Computed values

According to r²SCAN, ZrVMo (space group P3m1) (on the lattice of ZrNbMo) has an avg. NN distance rNN of 2.777 Å and a mean distance between the vanadium site and the 14 closest atoms of 3.092 Å.
According to HSE, Mg4YSc3Ir2 (space group Amm2) (-2.25% biaxial strain in the (010) plane, other dimensions held) has a theoretical VBM–CBM gap of 0.00 eV.